Within DFT (PBEsol), W4MoN5 in P-6m2 (+1% biaxial strain in the (0001) plane) is found to have a V/N of 10.2 Å³ per atom.

AuAlCr4S8 in F-43m, No. 216 was studied in MACE-MPA-0 (machine-learned potential), where its G_H equals 32.61 GPa, its Hill-averaged Young's modulus equals 87.17 GPa, its c11 equals 120.8 GPa, its c12 equals 73.05 GPa, its c44 equals 40.19 GPa and its ν_H equals 0.337.

Within DFT (PBEsol), a sheet of Ga2Sb2S3Te2Se is found to have a harmonic mean of the directional hole effective masses of 0.243 m0.

HfSnSe4 in P-4m2 was studied in revTPSS, where its N(E) within ~0.2 eV of E_F equals 0.175 states/eV per atom.